Calculated properties

HSE06@PBE predicts that Te incorporated on the S sublattice in 1T-platinum disulfide (1 in 18) has a theoretical largest eigenvalue gap in the neighborhood of the Fermi level of 0.474 eV and a theoretical E_gap (HOMO-LUMO) of 0.474 eV. In the lab, undoped PtS2 (P-3m1) shows a band gap of 0.95 eV (layer-type structure). DFT (LDA) gives PbSnO2 (P4/nmm) (under +1.6% of biaxial strain in the (001) plane) a theoretical largest eigenvalue gap in the neighborhood of the Fermi level of 0.862 eV and a theoretical E_gap (HOMO-LUMO) of 0.862 eV. DFT-PBEsol predicts that a neutral vacant Si site in ordered Hf0.5Zr0.5SiO4 (C2/m, No. 12) (36-atom cell) has a theoretical largest eigenvalue gap in the neighborhood of the Fermi level of 1.962 eV and a theoretical E_gap (HOMO-LUMO) of 0.745 eV. DFT-HSE06 predicts that vacancy-ordered double perovskite rubidium hexachlorotitanate (Fm-3m, No. 225) has a theoretical largest eigenvalue gap in the neighborhood of the Fermi level of 3.491 eV and a theoretical E_gap (HOMO-LUMO) of 3.491 eV.